DFT results

compound	system	theory	remark	result
substitutional Si on the C site near the SiO2/4H-SiC(11-20) interface	in 4H-SiC, d = 2.0 Å from interface 2, site CN = 4 (Si)	HSE06	one site in one model; this method missed its lab check	isotropic part of the 29Si hyperfine tensor at the atom with the largest spin, charge state -1 -474.4 MHz
SiO2 on Si(001) (model 3)	Si dangling bond (backed by three Si, a model of the Pb1 centre) near the interface, 1.1 Å into the Si from interface 1	HSE06	one site in one model; this method missed its lab check	isotropic part of the 29Si hyperfine tensor at the atom with the largest spin, charge state 0 -316.3 MHz